First-principles data

Formula	Space group	Case	Theory	Remark	Result
monoclinic zirconia	-	Mn_{Zr} center, spin magnetic moments of 3 and 4 μB in charge states 0 and -1, respectively	r2SCAN + one-dimensional multiphonon theory with HSE06 coupling	the host also self-traps holes; other routes probably dominate; depends on where the coupling is taken; such values missed their lab check badly, and real capture can be far faster	direct multiphonon capture cross-section at 300 K (hole capture at charge -1) 6.3e-16 cm²
bare NiAl(110)	-	ordered monolayer of the carboxylic acid C13H10O2 (R-COOH → RCOO* + ½ H2, R = biphenyl-4-yl)	r2SCAN+rVV10 on rev-vdW-DF2 geometries	this kind of calculation missed its lab check	packing density with the lowest energy per molecule (out of 3.46 and 4.33) 4.33 molecules/nm²
clean TiN(100) surface	-	etch step O2(g) → 2 O (each on 1 Ti) (O2 breaking its O-O bond), surface area of 1.16 nm² per cell	transition-state theory on RPBE//r2SCAN+rVV10	not checked against measurements	log10 of the rate constant of crossing the barrier in s⁻¹ (from the adsorbed state, 25 °C) 10.7; log10 of the rate constant of crossing the barrier in s⁻¹ (from the adsorbed state, 250 °C) 11.8
Al(C2H5)3 adsorbed on Al/Ir-terminated IrAl(110) precovered with 2.9 CH2CHCH2 per nm²	-	1.02 nm² cell	RPBE//rev-vdW-DF2	the same calculation in rev-vdW-DF2 missed its lab check on clean surfaces; an adsorbed state may be short-lived; it may split as it lands; a bond is so stretched that an adsorbate may be little more than its pieces	change in adsorption energy from the clean surface (positive if weaker) 1.69 eV
In-Ga-O in the amorphous phase (In:Ga at. ratio 2:1)	-	O atom (bonded to 2 In and 1 Ga; 2.82 Å from the defect) at an O vacancy holding one H (charge +1; as H on metal; the missing O was bonded to 2 In and 1 Ga; nearest metals Ga at 1.9 Å, In at 2.1 Å, In at 2.4 Å, Ga at 3.0 Å and In at 3.1 Å)	HSE06 on r2SCAN geometries	such values missed their lab check; a learned potential made the glass	quadrupole coupling C_Q of ¹⁷O 6.03 MHz
low-cristobalite SiO₂(101) (single-silanol coverage: 4.9 nm⁻²)	-	band of the bend of CH bonded to two C and Ru (mixed with the C-C stretch of CH bonded to two C and Ru; the highest in wavenumber of 5 such; 2 modes per cell) at the reacting site before the step O-Ru(C5H5)* + H2O + H2O → O-Ru(OH)* + CpH + H2O (earlier: RuCp2 binds at O-H and loses Cp as CpH), in-plane cell area of 1.6 nm²	r2SCAN+rVV10	not checked against measurements	infrared intensity (per cell, field normal to the surface) 0.7 km/mol
dissociation of adsorbed CH₃CH₂I into adsorbed CH₂CH₂I and H on CO-precovered Ru(0001) (9.8 CO per nm²)	-	in-plane cell area 1.02 nm²	harmonic transition-state theory on rev-vdW-DF2	this method missed its lab check on clean surfaces' barriers; an adsorbed state may be short-lived; only an estimate, as no saddle converged; further bonds break past the saddle	log10 of the backward rate constant in s⁻¹ (300 °C, per site at unit coverages) 9.7
InGaAs₂	-	gallium recoil atom, CuAu-ordered ZB, knock-on atom with 4 As neighbours, 144-atom box at 0 K, recoil direction [-0.61 -1 0.69], 12° off the nearest bond, undeflected path passing 0.5 Å from the As atom 2.4 Å ahead, single 15.7 eV recoil run	RPBE on r2SCAN geometries	not checked against measurements	potential energy over the perfect crystal's (at the trajectory's highest frame) 11.77 eV
wurtzite GaN with Zn on 25% of the cation sites and Ge on 25% of the cation sites	-	stress-free, one quasi-random Ga24Zn12Ge12N48 cell	r2SCAN+rVV10	not checked against measurements	static permittivity perpendicular to c (at fixed strain) 10.44; static permittivity along c (at fixed strain) 11.29
molybdenum disilicide	I4/mmm, #139	unsupported (110) film with a thickness of 2.94 nm, made, 13-atomic-layer slab, ordered O adsorption on the top side at a coverage of 5.6 × 10¹⁴ atoms/cm²	PBEsol on rescaled r2SCAN geometries	not checked against measurements	adsorption energy per O atom (against ½ O2, negative if bound, without zero-point energy) -3.25 eV
lutetium-doped Hf₀.₅Zr₀.₅O₂ in the polar Pca2_1 phase, Lu on 6.25% of cation sites with compensating V_O on 1.56% of O sites	-	ε = 0% (biaxial), (001) film, Hf₁₅Zr₁₅Lu₂O₆₃ SQS supercell, uniform P reversal along the tetragonal-mediated path	DFT (LDA)	not checked against measurements	switching barrier 41.9 meV per formula unit; energy of the reversed state relative to the start, with the dopants left in place 9.8 meV per formula unit; spontaneous polarization (half the charge switched along c) 51.9 μC/cm²
reaction CHCCCHCHO* + O* → CHCCCHCO* + OH* on the Ir(100) surface	-	-	harmonic transition-state theory on optB88-vdW//rev-vdW-DF2	the same calculation in rev-vdW-DF2 missed its lab check on barriers	log10 of the forward rate constant in s⁻¹ (200 °C, per site at unit coverages) 1.9; log10 of the forward rate constant in s⁻¹ (300 °C, per site at unit coverages) 3.8; log10 of the forward rate constant in s⁻¹ (400 °C, per site at unit coverages) 5.2
Sb_3/TiC(100) (clean surface)	-	putative global minimum, unreacted with the surface	DFT-PBEsol	the same calculation in r2SCAN+rVV10 missed its lab check	binding energy per atom against isolated adatoms (positive if bound) 0.50 eV; energy to detach one atom as an isolated adatom 0.48 eV; binding energy per atom against free atoms (positive if bound) 3.54 eV
loss of one F atom from adsorbed SiH₃F to the Co/Si-terminated CoSi₂(110) surface, leaving SiH₃* and F*	-	-	harmonic transition-state theory on RPBE//rev-vdW-DF2	it probably has a faster way to split; only an estimate, as no saddle converged; a reactant or product has no intact minimum	log10 of the backward rate constant in s⁻¹ (300 °C, per site at unit coverages) 7.5
MoN	Pnma	He trapped at a vacancy of N, He next to 4 Mo and 3 N, including the vacancy's formation, He taken from He gas, removed N referred to the pure element	r2SCAN+rVV10 on rescaled r2SCAN geometries	not checked against measurements; the defect's cell may have distorted, which slightly raises its energy	solution energy (without zero-point energy) 5.83 eV; solution energy (with zero-point energy from r2SCAN) 5.93 eV
zinc-blende GaAs	F-43m	vacancy of As next to interstitial H, charge 0, Cs symmetry, atom: the defect's H, with 1 Ga as neighbours	DFT-r2SCAN	the cell may be too small	single-atom (Einstein) wavenumber (stiffest axis, with all other atoms held) 1787 cm-1; single-atom (Einstein) wavenumber (middle axis, with all other atoms held) 525 cm-1; single-atom (Einstein) wavenumber (softest axis, with all other atoms held) 487 cm-1
the gas-phase protolysis Sc(N(CH3)2)3 + CH3OH → Sc(N(CH3)2)2(CH3O) + HN(CH3)2	-	-	PBE0-D3(BJ)//ωB97X-D3(BJ)	the same calculation in ωB97M-V missed its lab check on transition metals' reaction enthalpies	reaction enthalpy at 298 K -78.1 kJ/mol
m-hafnium oxide	-	Cuᵢ-Ca_{Hf}, +2 charge state, S = 1/2, symmetry close to C1	PBEsol on HSE06 geometries	-	net spin on all the Ca atoms 0.01 electrons; net spin on all the Cu atoms 0.00 electrons; net spin on all the Hf atoms -0.03 electrons; net spin on all the O atoms 1.02 electrons
the reaction AlBr2I* → AlBr2* + I* on Al-terminated D023-ZrAl3(110)	-	-	rev-vdW-DF2	the saddle is mainly another motion than the bond's breaking	Al-I distance in the transition state (breaking bond) 2.85 Å; magnitude of the transition state's imaginary frequency (rigid slab) 17 cm-1; net Bader charge on the adsorbate in the transition state -1.20 e; zero-point correction to the forward barrier 0.00 eV
amorphous Ga2O3	-	O atom (bonded to 3 Ga; 2.73 Å from the defect) at an O vacancy with one H 2.4 Å away (charge -1; as H on metal; the missing O was bonded to 4 Ga; the metals nearest to the vacant site are Ga at 1.2 Å, Ga at 1.5 Å, Ga at 3.2 Å, Ga at 3.4 Å and Ga at 3.4 Å)	DFT-r2SCAN	such values missed their lab check; a learned potential made the glass; metals trap two of the electrons	quadrupole coupling C_Q of ¹⁷O 6.89 MHz; field-gradient asymmetry η 0.45
GaF₃ (011̄2) with one GaF₃ unit added	-	reaction Ga* + 3 F* + 2 HBr(g) → GaFBr2(g) + 2 HF(g) at the added Ga atom (originally bonded to 6 F), surface area of 2.01 nm² per cell	HSE06-D3(BJ)//r2SCAN+rVV10	r2SCAN+rVV10 missed its lab check on which materials etch	overall reaction energy per atom removed 1.25 eV
H_O (one H on an O site) in amorphous In-Sn-Zn oxide with In:Sn:Zn = 1:1:1	-	-	DFT-HSE06	a learned potential made the glass; not checked against measurements; leaves out levels buried in the valence band; some of its traps are shallow in r2SCAN, and may ionise in a larger cell	standard deviation over sites of the filled Kohn-Sham defect level (charge -1) 0.30 eV
a-InGaZnO (In:Ga:Zn = 1:1:2)	-	O atom (bonded to 1 Ga and 2 Zn; 2.91 Å from the defect) at an O vacancy holding one H (charge +1; as H on metal; the missing O was bonded to 2 Ga and 1 Zn; nearest metals Ga at 1.8 Å, Zn at 2.2 Å, Ga at 2.9 Å, Zn at 3.1 Å and Zn at 3.2 Å)	DFT-r2SCAN	not checked against measurements; a learned potential made the glass; includes a lasting rearrangement of the glass; without the cell's charged background, about 0.2 eV higher per unit of positive charge; with the core hole its sign may differ	initial-state O 1s binding-energy shift (relative to its element's mean in the defect-free film) 0.05 eV; initial-state O 1s binding-energy shift (relative to the same atom without the defect) 0.20 eV
InP	F-43m	recoiling P atom, bonded to 4 In, 144-atom cell at 0 K, kicked along [-0.08 -1 -0.75], 33° from pointing at a bonded neighbour, on a line that passes 0.7 Å from the P atom 4.1 Å ahead, one trajectory after a recoil of 15.7 eV	r2SCAN molecular dynamics	may depend on what counts as a vacant site	number of vacant In sites left 0.00; number of vacant P sites left 0.00